Calculations on trirutile MgSb2O6 (temperature: 300, grain: 50, mass of: Mg, mass: 65.4) with Boltzmann equation in r2SCAN, with Mg's mass set to 65.4 yield a mean lattice thermal conductivity in grains of 50 nm at 300 K by the Boltzmann equation in r2SCAN, with one element's mass changed of 11.87 W/(m K). With Boltzmann equation in r2SCAN, with Li's mass set to 1, we obtain for trigonal LiNbO3 (temperature: 300, grain: 50, mass of: Li, mass: 1.0) a mean lattice thermal conductivity in grains of 50 nm at 300 K by the Boltzmann equation in r2SCAN, with one element's mass changed of 4.53 W/(m K).